{"formula": "the gas-phase reaction Al(CH3CH(CH2)CH3)2(iPr-amd) → AlH(CH3CH(CH2)CH3)(iPr-amd) + CH3C(CH2)CH3", "case": "iPr-amd: N,N'-diisopropylacetamidinate", "xc": "transition-state theory on r²SCAN-D4//PBE0-D3(BJ) with Lindemann falloff", "remark": "the same calculation in ωB97M-V missed its lab check on main-group rates", "log10 k (s⁻¹) at 300 °C in 100 Pa N2": -3.0}
{"formula": "wurtzite AlN with Ca on 16.7% of the cation sites and Si on 16.7% of the cation sites", "case": "stress-free, one quasi-random Al32Ca8Si8N48 cell", "xc": "r²SCAN+rVV10", "longitudinal sound velocity v33^D [km s⁻¹]": 9.75}
{"formula": "the reaction CH2C(O)CHC(CH2)O* → CH2C(O)CHC(CH)O* + H* on Mo(111)", "xc": "harmonic transition-state theory on rev-vdW-DF2", "remark": "this method missed its lab check on barriers", "base-10 logarithm of the forward reaction rate constant in s⁻¹ at 200 °C": 4.6, "base-10 logarithm of the forward reaction rate constant in s⁻¹ at 300 °C": 6.1, "base-10 logarithm of the forward reaction rate constant in s⁻¹ at 400 °C": 7.1, "log10(k_rev/s⁻¹) at 300 °C, per site at unit coverages": 5.1}
{"formula": "trimethylindium adsorbed on clean InP(110)", "case": "associative (non-dissociative) adsorption at 0.68 nm⁻²", "xc": "r²SCAN+rVV10", "remark": "partly dissociated, with a bond stretched by over 18%; at best metastable, as a reacted form is lower in r2SCAN+rVV10", "net Bader charge of the adsorbate [e]": 0.04, "vacuum level shift upon adsorption [eV]": -0.47}
{"formula": "amorphous InGaZnO4 with a low mass density of 5.24 g cm⁻³", "case": "O atom (of a hydroxyl; neighbours Zn at 1.95 Å (which has 4 O), In at 2.19 Å (6 O); H at 0.963 Å; 0.96 Å from the defect) at interstitial H (charge -1; as a hydroxyl; nearest metals Zn at 2.5 Å, Ga at 2.7 Å, In at 2.9 Å, Ga at 3.3 Å and Ga at 3.6 Å)", "xc": "r²SCAN ΔSCF", "remark": "a learned potential made the glass; metals trap two of the electrons, and in HSE06 such forms are almost never as stable as charge +1; includes a lasting rearrangement of the glass; without the cell's charged background, about 0.2 eV higher per unit of positive charge", "O 1s core-level binding energy shift relative to the O average in the defect-free film [eV]": 0.90}
{"formula": "Cl/GaAs(110) with 17.7 Cl atoms nm⁻² adsorbed on the originally clean surface", "case": "surface unit cell of 1.35 nm²", "xc": "RPBE//r²SCAN+rVV10", "remark": "a rebuilt layer, which a real surface needn't reach; r2SCAN+rVV10 missed its lab check on level shifts", "vacuum potential energy step change from the unmodified surface, relative to the deep-slab potential [eV]": 1.29}
{"formula": "ClF3 adsorbed on the hydrogen-terminated Si0.5Ge0.5(100) surface with a (2×1) dimer reconstruction and a single H on each dimer atom", "case": "associative (non-dissociative) adsorption at 0.82 nm⁻²", "xc": "ωB97M-V//r²SCAN+rVV10", "remark": "not checked against measurements; one random arrangement of the alloy; at best metastable, as a reacted form is lower in r2SCAN+rVV10", "adsorption energy (negative if bound) [eV]": 0.09}
{"formula": "clean TiN(100)", "case": "Si atom (in H9NSi3; bonded to 2 H and N, and to N of the surface) of reacted trisilylamine (rearranged), 0.86 nm⁻² coverage", "xc": "RPBE ΔSCF on r²SCAN+rVV10 geometries", "remark": "its lab check passed, but had no case like this; other products may be lower", "Si 2p3/2 core-level binding energy relative to EF (calibrated against one experimental peak) [eV]": 101.76}
{"formula": "Al3Sc", "sg": "Pm-3m", "case": "titanium substituting for scandium (Ti_{Sc})", "xc": "DFT (r2SCAN)", "Bader charge on Ti [e]": 0.94, "magnetic moment on the Ti atom [Bohr magnetons]": 0.0, "relaxation volume ΔV_rel [Å3]": -7.0, "nearest Ti–Al separation [Å]": 2.85}
{"formula": "the gas-phase reaction Al(CH3)3 + Si(NH2)4 → Al(NHSi(NH2)3)(CH3)2 + CH4", "case": "second reactant: a molecular model of an amino group; surface modeled: silicon nitride", "xc": "PW6B95-D3(BJ)//ωB97X-D3(BJ)", "remark": "not checked against measurements", "singlet TS enthalpy relative to isolated reactants (T = 298 K) [kJ/mol]": 10.9}
{"formula": "solid W(C4H6)(CO)4 (C4H6 has SMILES C=CC=C)", "case": "molecular crystal, SG P-1, 2 f.u./primitive cell, hypothetical packing modeled on the Cr analog", "xc": "rev-vdW-DF2", "remark": "this method missed its lab check on differences between like compounds", "change in zero-point vibrational energy (ZPVE) upon sublimation [kJ/mol]": -3.5}
{"formula": "alpha-quartz SiO2", "case": "phosphorus–oxygen defect pair (P_{Si}–O_{i}), charge 0, spin 1/2, about C2 symmetry, nucleus: P with 5 O at 1.57 to 1.65 Å, part of the defect, 1.57 Å from the atom with the most spin", "xc": "DD-PBE0 on HSE06 geometries", "remark": "the isotropic part lacks core polarization", "³¹P isotropic hyperfine interaction a_iso [MHz]": -119, "³¹P anisotropic hyperfine coupling constant b (A∥ = a + 2b) [MHz]": -0.81}
{"formula": "P at the coincidence interface of Ru(0001) with O-terminated α-quartz SiO2(0001)", "case": "substituting for Ru 0.7 Å from the interface plane, one solute atom per 0.82 nm², matched at 13:4 surface cells, rotated by 13.9°, SiO2 strained by -0.9% and -0.9%", "xc": "DFT (r2SCAN)", "remark": "not checked against measurements; an idealized interface, with no sites tried inside the SiO2", "impurity segregation energy with respect to the substitutional position in bulk Ru (negative = attractive) [eV]": -1.19}
{"formula": "clean (111) facet of Ir", "case": "reaction MoOCl4 → MoOCl3* + Cl*, A = 1.02 nm², P = 10 Pa", "xc": "transition-state theory on optB88-vdW//r²SCAN+rVV10", "remark": "r2SCAN+rVV10 missed its lab check on sticking probabilities; a lower, reacted state exists; other bonds change too; the adsorbed molecule has a nearly broken bond", "Arrhenius activation energy of the reaction from the adsorbed state at 250 °C [eV]": 0.15, "base-10 logarithm of the unimolecular rate constant from the adsorbed state in s⁻¹ at 250 °C": 11.4, "log₁₀ of the forward reaction rate per surface site (s⁻¹) at 250 °C, back reaction ignored": 4.2}
{"formula": "Ti-doped polar orthorhombic HfO2 (Pca2₁) with Ti on 6.25% of cation sites", "case": "zero stress, single Hf30Ti2O64 SQS, lowest-energy unconstrained switching path found, 32 f.u. reversed", "xc": "DFT (PBEsol)", "remark": "not checked against measurements", "transition-state energy for polarization switching, relative to the initial polar state [meV per formula unit]": 56.5}
{"formula": "gaseous Si(tBu)F3⁻", "case": "doublet, anion of: (tert-butyl)trifluorosilane", "xc": "ωB97X-D3(BJ)", "remark": "the ion is at best metastable", "minimum Hirshfeld spin population on any F atom": 0.02, "maximum Hirshfeld spin population on a single F atom": 0.11}